Simulation summary

- InAlTe₂ [I4/mcm], electron transport: HSE06 + SOC highest power factor over relaxation time (300 K) 3.6 ×10¹⁰ W/(m K² s), highest power factor over relaxation time (600 K) 12 ×10¹⁰ W/(m K² s), highest power factor over relaxation time (900 K) 22 ×10¹⁰ W/(m K² s)
- smithsonite (ZnCO₃), positive charge carriers (holes): r2SCAN + SOC highest power factor over relaxation time (300 K) 33 ×10¹⁰ W/(m K² s), highest power factor over relaxation time (600 K) 63 ×10¹⁰ W/(m K² s), highest power factor over relaxation time (900 K) 78 ×10¹⁰ W/(m K² s)
- Ba₂Cu₂ZrS₅ [C2/m], positive charge carriers (holes): r2SCAN + SOC (remark: The undoped crystal's own electrons and holes change the coefficient by 10 μV/K or more up to 10¹⁹ per cm³ at 600 K and up to 10²⁰ at 900 K, and the second set's often at heavier doping and lower temperature too. Those values, of which some even have their sign reversed, hang on the gap, and on giving electrons and holes the same relaxation time. r2SCAN usually makes a gap too narrow. HSE06 gives these bands a gap of 0.95 eV) highest power factor over relaxation time (with a coefficient of at least 100 microvolt per K, 300 K) 4.6 ×10¹⁰ W/(m K² s)
- ZrP₂O₇ [Pnnm], electron transport: HSE06 + SOC highest power factor over relaxation time (300 K) 6.1 ×10¹⁰ W/(m K² s), highest power factor over relaxation time (600 K) 18 ×10¹⁰ W/(m K² s), highest power factor over relaxation time (900 K) 28 ×10¹⁰ W/(m K² s)
- Mg₂P₂Se₆ [R3̄], positive charge carriers (holes): r2SCAN + SOC highest power factor over relaxation time (300 K) 15 ×10¹⁰ W/(m K² s), highest power factor over relaxation time (600 K) 24 ×10¹⁰ W/(m K² s), highest power factor over relaxation time (900 K) 28 ×10¹⁰ W/(m K² s)
- Cd₂TeSe [P4̄m2], positive charge carriers (holes): HSE06 + SOC highest power factor over relaxation time (with a coefficient of at least 100 microvolt per K, 300 K) 5.6 ×10¹⁰ W/(m K² s)
- TmAgSi [P6̄2m], positive charge carriers (holes): HSE06 hybrid DFT highest power factor over relaxation time (300 K) 6.7 ×10¹⁰ W/(m K² s), highest power factor over relaxation time (600 K) 13 ×10¹⁰ W/(m K² s), highest power factor over relaxation time (900 K) 18 ×10¹⁰ W/(m K² s)
- K₂Ni₃S₄ [Fddd], positive charge carriers (holes): HSE06 + SOC highest power factor over relaxation time (300 K) 17 ×10¹⁰ W/(m K² s), highest power factor over relaxation time (600 K) 30 ×10¹⁰ W/(m K² s), highest power factor over relaxation time (900 K) 38 ×10¹⁰ W/(m K² s)